DFT results

Molybdenum at an interstitial site (Mo_{i}) in monoclinic HfO2 (P21/c) (net spin 1 μB at charge +3 and 2 μB at charge +2, in a metastable form at charge +3) was studied in r²SCAN (remark: this method missed its lab check), where its transition level ε(2+/3+) measured from the VBM equals 1.87 eV and its transition level ε(2+/3+) measured down from the CBM equals 2.72 eV.
gaseous SnMeBr3 (name: tribromo(methyl)tin) was studied in binary-encounter-Bethe (BEB) theory on Hartree-Fock orbitals with an ωB97M-V threshold (remark: not checked against measurements), where its maximum total EI cross section equals 17.9 Å² and its energy of the electron-impact ionisation cross-section maximum equals 63 eV.
CH3 adsorbed on Al-terminated γ-TiAl(110) (1.37 nm² cell) was studied in optB88-vdW//rev-vdW-DF2 (remark: not checked against measurements; the surface itself rearranges; at best metastable in rev-vdW-DF2), where its ΔE_ads per adsorbate (mean, 8.8 nm^-2, negative = exothermic) equals -1.93 eV, its ΔE_ads per adsorbate (mean, 11.7 nm^-2, negative = exothermic) equals -1.80 eV and its ΔE_ads per adsorbate (mean, 14.6 nm^-2, negative = exothermic) equals -1.37 eV.
Within DD-PBE0, H interstitial in amorphous Ga-Zn-O (Ga:Zn = 2:1) (mean over samples) (remark: a learned potential made the glass; not checked against measurements) is found to have a depth of the (+1/-1) level below the conduction band edge with each charge state at its most stable site and only the hydride counted at -1 of 0.35 eV and an E_CBM − ε(+1/-1), each charge state in its own ground-state site of 0.44 eV.
AlHI adsorbed on Al/Ni-terminated NiAl(110) was studied in r²SCAN+rVV10//rev-vdW-DF2 (remark: the same calculation in rev-vdW-DF2 missed its lab check), where its ΔE_form with Al(s) and HI(g) as reference states equals -2.34 eV.
Within r²SCAN on r²SCAN+rVV10 geometries, the reaction Si-O + HF → Si-F + H-O of one molecule with one Si-O bond in H-free amorphous silicon oxycarbide with 9 at.% C (Si42C10O64 model) (at one 1.63 Å bond picked as typical, with the attacked Si bonded to 4 O, and the leaving O to 2 Si at an angle of 134° to the bond) (remark: barely checked against measurements; the glass is a bond-switching model; probably about 0.2 eV too low, to judge by coupled cluster on molecules; the attacked bond doesn't fully break) is found to have an energy of the activated complex relative to the free gas and the bare glass of 0.88 eV and a reaction barrier measured from the molecule's most stable state beside the bond of 1.14 eV.
Within LAK on r²SCAN geometries, an O atom (bonded to 1 In and 3 Zn; 3.04 Å from the defect) at an O vacancy (charge 0; the missing O was bonded to 1 In and 3 Zn; nearest metals In at 1.5 Å, Zn at 1.8 Å, Zn at 1.9 Å, Zn at 2.6 Å and Zn at 3.0 Å) in amorphous oxide with a metal composition of In:Ga:Zn = 5:1:6 (remark: such values missed their lab check; a learned potential made the glass) is found to have a C_Q (e²qQ/h) of ¹⁷O of -3.34 MHz.
Within rev-vdW-DF2//r²SCAN+rVV10, the reaction SiH2(NEt2)2 → SiH(NEt2)2* + H* (SiH2(NEt2)2 = bis(diethylamino)silane) on clean (110) surface of tungsten (1.13 nm² cell) (remark: r2SCAN+rVV10 missed its lab check on barriers) is found to have an ETS relative to the separated reactants of -3.40 eV.
Within ωB97M-V/SMD//B3LYP-D4, aqueous Si-O scission with HF2⁻ as the etching species (Si(OH)3-OSiH3 cluster for SiO2) (no further explicit waters, etchant at 1 mol/L, associative path) (remark: this method missed its lab check; the change with temperature is unreliable; with so few waters the separated reactants lie too high, so the etchant seems too reactive) is found to have an activation free energy at 80 °C (largest rise from the reactants or any earlier minimum) of 37.1 kJ mol⁻¹ and a log10 of the reaction rate per bond in 1/s from the Eyring equation at 80 °C with 1 M etchant of 7.4.
the coherent Nb/TiC(100) film-substrate system, with Nb strained to the bare substrate (2 monolayers) was studied in r²SCAN+rVV10, where its work function equals 4.13 eV, its shortest interfacial bond length to substrate C equals 2.19 Å, its atoms-in-molecules (AIM) charge per atom of the first layer equals 0.41 e, its absolute Hirshfeld spin moment per atom of the top layer equals 0.00 μB and its d-band center of the top layer relative to the Fermi level equals 0.77 eV.
Within RPBE//rev-vdW-DF2, MoCl4* dissociation to MoCl3* + Cl* on C2H5/Mo(110) with 3.6 C2H5 species/nm² (1.12 nm² cell) (remark: further bonds break past the saddle) is found to have an Ea,app (from the gas-phase reactant) of -1.81 eV and a difference in gas-referenced transition-state energy between the covered and clean surfaces (covered − clean) of 1.63 eV.
SiI(ads) → I(ads) + Si(ads) on CoSi(100) (Co/Si termination) was studied in optB88-vdW//rev-vdW-DF2 (remark: not checked against measurements), where its reaction energy for separately adsorbed reactants and products equals 0.15 eV.
Within non-spin-polarized r²SCAN+rVV10//rev-vdW-DF2, the elementary step cyclo[C(CHCH)CH(O)CHCHCHCH]* → cyclo[C(CHC)CH(O)CHCHCHCH]* + H* on the Ru(10-11) surface (remark: the same calculation in rev-vdW-DF2 missed its lab check; these minima needn't be the lowest) is found to have a ΔE‡_fwd relative to the local minimum adjoining the TS on the reactant side of 0.447 eV and a transition-state energy relative to the local minimum just after it on the reaction path of 0.791 eV.
the coherent Pd/ZrN(100) film-substrate system, with Pd strained to the bare substrate (1 monolayer) was studied in r²SCAN+rVV10, where its work function equals 4.79 eV, its shortest interfacial bond length to substrate N equals 2.12 Å, its atoms-in-molecules (AIM) charge per atom of the first layer equals -0.35 e, its absolute Hirshfeld spin moment per atom of the top layer equals 0.00 μB and its d-band center of the top layer relative to the Fermi level equals -2.32 eV.
Within r²SCAN, an In atom (bonded to 6 O; 2.90 Å from the defect) at interstitial H (charge +1; as a hydroxyl; nearest metals Zn at 2.5 Å, Zn at 2.7 Å, Ga at 2.8 Å, In at 2.8 Å and In at 2.9 Å) in amorphous oxide with a metal composition of In:Ga:Zn = 2:2:1 (remark: not checked against measurements; a learned potential made the glass; without the cell's charged background, about 0.2 eV higher per unit of positive charge; with the core hole its sign may differ) is found to have an initial-state ΔBE(In 1s) vs. the In mean in the defect-free film of -0.17 eV and an initial-state chemical shift of the In 1s XPS binding energy from the same atom's defect-free value of 0.30 eV.
the dissociation step *Al(CH3)Cl2 → *AlCl2 + *CH3 on the Al-terminated (001) facet of theta-phase CuAl2 was studied in rev-vdW-DF2 (remark: this method missed its lab check), where its Ea from the adsorbed reactant equals 0.70 eV and its Ea,app (from the gas-phase reactant) equals -0.94 eV.